DFT results

We ran r2SCAN+rVV10 on tricarbonyl(trimethylenemethane)ruthenium adsorbed on a full inhibitor layer of 1,3-dimethylimidazol-2-ylidene (bound by IMe → C5H7N2* + ½ H2; 3.4 per nm²) on clean TiN(100) (slab cell with a surface area of 1.78 nm²) (remark: not checked against measurements; its electronic state is in doubt) and found that its molecular adsorption energy (negative if bound) is -0.72 eV.
We ran rev-vdW-DF2//r2SCAN+rVV10 on dimethylbis(methylcyclopentadienyl)hafnium adsorbed on a full inhibitor layer of aniline (bound by aniline → C6H6N* + ½ H2; 2.7 per nm²), less one molecule per cell, on bare tungsten(110) (slab cell with a surface area of 1.48 nm²) (remark: not checked against measurements) and found that its molecular adsorption energy (negative if bound) is -1.01 eV.
When HfCl4 adsorbed on a full inhibitor layer of pinacolborane (bound by HBpin + H* → BC6H12O2* + H2; 3.3 per nm²) on a-HfO$_2$ with a surface OH coverage of 6.7 per nm² (slab cell with a surface area of 1.19 nm²) is calculated with rev-vdW-DF2//r2SCAN+rVV10 (remark: not checked against measurements; one patch of a glass that a learned potential made), the molecular adsorption energy (negative if bound) is -0.39 eV.
We ran ωB97M-V//r2SCAN+rVV10 on dicarbonyl(methylcyclopentadienyl)(nitrosyl)molybdenum adsorbed on a full inhibitor layer of (dimethylamino)trimethylsilane (bound by SiMe3(NMe2) + H* → SiC3H9* + C2H7N; 2.8 per nm²), less one molecule per cell, on a-SiO$_2$ with a surface OH coverage of 4.1 per nm² (slab cell with a surface area of 1.45 nm²) (remark: not checked against measurements; one patch of a glass that a learned potential made; the slab has a lower form) and found that its molecular adsorption energy (negative if bound) is -0.79 eV.
We ran rev-vdW-DF2//r2SCAN+rVV10 on RuO4 adsorbed on a full inhibitor layer of butyltrihydroxysilane (bound by Si(nBu)(OH)3 → SiC4H11O3* + ½ H2; 5.4 per nm²), less one molecule per cell, on bare copper(111) (slab cell with a surface area of 1.48 nm²) (remark: not checked against measurements; includes a rearrangement of the surface; it binds more strongly between the inhibitors; the reference layer relaxed to a lower form) and found that its molecular adsorption energy (negative if bound) is -0.69 eV.
When bis(ethylcyclopentadienyl)ruthenium adsorbed on a full inhibitor layer of (dimethylamino)dimethyl(3,3,3-trifluoropropyl)silane (bound by SiMe2(C2H4CF3)(NMe2) → SiC7H15NF3* + ½ H2; 1.9 per nm²), less one molecule per cell, on bare ruthenium(0001) (slab cell with a surface area of 1.57 nm²) is calculated with r2SCAN+rVV10 (remark: not checked against measurements), the molecular adsorption energy (negative if bound) is -1.74 eV.